Computed values

1. amorphous InGaZnO4 generated with a cooling rate of 3 K/ps, O atom (of a hydroxyl; neighbours Zn at 1.95 Å (which has 4 O), In at 2.17 Å (4 O); H at 0.984 Å; 0.98 Å from the defect) at interstitial H (charge -1; as a hydroxyl; nearest metals Ga at 2.5 Å, Zn at 2.5 Å, In at 2.6 Å, In at 2.6 Å and Zn at 3.3 Å): LAK ΔSCF on r2SCAN geometries (remark: a learned potential made the glass; it may ionize in a larger cell; metals trap two of the electrons, and in HSE06 such forms are almost never as stable as charge +1; without the cell's charged background, about 0.2 eV higher per unit of positive charge) XPS chemical shift ΔE_b of the O 1s level relative to its mean in the defect-free film 0.09 eV
2. clean Ir(111) surface, O atom (bonded to C) of intact adsorbed CO, 0.98 nm⁻² coverage: r2SCAN ΔSCF on r2SCAN+rVV10 geometries (remark: not checked against measurements) O 1s BE shift (after adding the work function of the surface without adsorbates, reference: O attached to C in CO vapor) -5.01 eV, initial-state contribution to the oxygen 1s chemical shift from oxygen bonded to carbon in CO vapour, corrected by adding the adsorbate-free substrate's work function -0.34 eV, O 1s final-state shift (screening part only) vs. C-bonded O in CO(g), after adding the adsorbate-free surface work function -4.67 eV